DFT results

hybrid DFT (HSE06) run on Ge3Si2C (P3m1) (remark: doubtful: it includes the strain energy of another functional's geometry) finished: formation energy per atom = 0.37 eV atom⁻¹
DFT (PBEsol) run on ZrRuTe (F-43m) finished: elastic constant C44 = 64.80 GPa, ν_H = 0.312, aggregate compressional wave velocity V_P = 5.326 km/s, transverse elastic wave velocity in the polycrystal = 2.782 km/s, Debye temperature Θ_D from the average sound velocity = 339.2 K
DFT (r2SCAN) run on FeMnO3 (R-3, no. 148) finished: average volume per atom = 9.8 Å3/atom
MACE-MPA-0 (machine-learned potential) run on Ga2LaNi2Sc (P-3m1, no. 164) finished: formation energy per atom = -0.63 eV atom⁻¹
hybrid DFT (HSE06) run on Ca2LaNiSr (P4/mmm, no. 123) finished: mean density of states in a window of roughly ±0.4 eV centred on E_F = 0.711 states/eV per atom
DFT (r2SCAN) run on AgLi3O6Sn2 (P2_1, no. 4) finished: formation energy per atom = -1.54 eV atom⁻¹
AM05 run on Hg3MgO4 (P-43m, no. 215) finished: mean density of states in a window of roughly ±0.2 eV centred on E_F = 0.239 states/eV per atom
hybrid DFT (HSE06) run on HfSn2 (Cmcm, no. 63) finished: formation energy per atom = -0.25 eV atom⁻¹
PET-OMat-S+D3(BJ) (machine-learned potential) run on Ag2GeHgS3Se (Cm, no. 8) finished: average volume per atom = 23.5 Å3/atom
PET-OMAD-S (machine-learned potential) run on MgSe2 (Pnnm, no. 58), on the lattice of MgTe2 (remark: without LO-TO splitting) finished: highest optical phonon frequency at Γ = 235 cm^-1
DFT (r2SCAN) run on Fe2GaMoN (P4/mmm, no. 123) finished: lowest zone-center optical phonon frequency (negative if imaginary) = 103.5 cm^-1
hybrid DFT (HSE06) run on AlAs3In2 (C222_1, no. 20), on the lattice of In2AlP3 finished: calculated smallest direct gap = 1.839 eV